DFT results

Crystal; Space group; Method; Result
monoclinic Zn2La8Si; C2/m; r²SCAN; "elastic constant (C11) 58.4 GPa; elastic constant (C12) 16.4 GPa; elastic constant (C13) 29.3 GPa; elastic constant (C22) 54.4 GPa; elastic constant (C23) 31.4 GPa; elastic constant (C33) 51.1 GPa"
triclinic CaS2O7; P-1; r²SCAN; "elastic constant (C11) 47.9 GPa; elastic constant (C12) 20.7 GPa; elastic constant (C13) 24.3 GPa; elastic constant (C22) 33.7 GPa; elastic constant (C23) 24.6 GPa; elastic constant (C33) 40.0 GPa"
CaYCuSi3; Fmmm; r²SCAN; "elastic constant (C11) 219 GPa; elastic constant (C12) 34.1 GPa; elastic constant (C13) 61.5 GPa; elastic constant (C22) 132 GPa; elastic constant (C23) 34.1 GPa; elastic constant (C33) 224 GPa"
Y3Ag4Ga2; C2/m; r²SCAN; "elastic constant (C11) 124 GPa; elastic constant (C12) 62.0 GPa; elastic constant (C13) 51.0 GPa; elastic constant (C22) 156 GPa; elastic constant (C23) 61.3 GPa; elastic constant (C33) 114 GPa"
monoclinic Ca8Sr4Ba; C2/m; r²SCAN; "elastic constant (C44) 11.2 GPa; elastic constant (C55) 6.1 GPa; elastic constant (C66) 12.1 GPa; elastic constant (C15) 5.0 GPa; elastic constant (C25) -0.4 GPa; elastic constant (C35) -4.2 GPa"
triclinic C14H7N4O12Rb; P-1; r2SCAN+rVV10; "elastic constant (C24) 2.0 GPa; elastic constant (C25) -2.3 GPa; elastic constant (C26) -4.3 GPa; elastic constant (C34) -0.6 GPa; elastic constant (C35) -1.4 GPa; elastic constant (C36) 1.2 GPa"
monoclinic Mg7Ba3Ge4; C2/m; r²SCAN; "elastic constant (C44) 37.4 GPa; elastic constant (C55) 21.9 GPa; elastic constant (C66) 35.3 GPa; elastic constant (C15) 0.3 GPa; elastic constant (C25) -3.8 GPa; elastic constant (C35) 9.5 GPa"
triclinic C14H8Mn2N12W; P-1; r2SCAN+rVV10; "elastic constant (C44) 7.8 GPa; elastic constant (C55) 13.5 GPa; elastic constant (C66) 8.4 GPa; elastic constant (C14) -3.0 GPa; elastic constant (C15) -3.0 GPa; elastic constant (C16) 2.8 GPa"
BaTi2Nb2O6; P4/mmm; r2SCAN+U; "elastic constant (C11) 391 GPa; elastic constant (C12) 108 GPa; elastic constant (C13) 110 GPa; elastic constant (C33) 323 GPa; elastic constant (C44) 83.6 GPa; elastic constant (C66) 118 GPa"
YMg3Pd4; P4/mmm; r²SCAN; "elastic constant (C11) 159 GPa; elastic constant (C12) 62.4 GPa; elastic constant (C13) 74.5 GPa; elastic constant (C33) 151 GPa; elastic constant (C44) 45.3 GPa; elastic constant (C66) 13.7 GPa"
Ta2Co2Ir; P4/mbm; r²SCAN; "elastic constant (C11) 414 GPa; elastic constant (C12) 183 GPa; elastic constant (C13) 186 GPa; elastic constant (C33) 399 GPa; elastic constant (C44) 141 GPa; elastic constant (C66) 149 GPa"
orthorhombic AgCo2La4; Cmcm; r²SCAN; "elastic constant (C44) 10.2 GPa; elastic constant (C55) 18.8 GPa; elastic constant (C66) 13.3 GPa"